First-principles data

## reaction PtF2* + H* → PtF* + HF* on the Pt(111) surface
r²SCAN+rVV10//rev-vdW-DF2 results
remark: the same calculation in rev-vdW-DF2 missed its lab check; the path may rise further; only an estimate, as no saddle converged
activation barrier from the separately adsorbed reactants: 0.47 eV

## α-cristobalite SiO2(101) slab bearing 4.9 single silanols (≡Si-OH) per square nanometer of surface, band of the Mo-Cl stretch of Cl bonded to Mo (one mode per cell) at the reacting site after the step O-MoCl4* + H2O → O-MoCl3(OH)* + HCl (earlier: MoCl5 binds at O-H and loses Cl as HCl), slab model with a cell area of 1.6 nm²
r²SCAN+rVV10 results
remark: the product may have lower forms
mean length of the stretching bonds: 2.268 Å
Cartesian force constant between the bond's two atoms (along the bond): 13.9 eV/Å²

## β-Si3N4(0001) (F: 6.0 nm⁻², NH: 6.0 nm⁻²), etch step (*N)SiF3 + HF(g) + NH3(g) → *NH + NH3(g) + SiF4(g) (HF breaking the last Si-N back bond, with NH3 as the proton's relay; once the site has reacted with 2 HF), lateral cell size: 1.50 nm²
HSE06-D3(BJ)//r²SCAN+rVV10 results
remark: r2SCAN+rVV10 missed its lab check on barriers
activation barrier (from the adsorbed state): 1.19 eV
transition-state energy (relative to the separated reactants): -0.02 eV
reverse barrier (from the adsorbed products): 1.44 eV
overall barrier (largest rise from any state to a later one, desorption included): 1.19 eV

## non-crystalline In–Ga–Zn oxide with [In]:[Ga]:[Zn] = 4:1:1, O atom (bonded to 3 In at 2.04 to 2.23 Å), non-defective cell, melt-quench realization 6
r²SCAN with semicore states results
remark: such values missed their lab check; a learned potential made the glass
quadrupole coupling C_Q of ¹⁷O: 5.23 MHz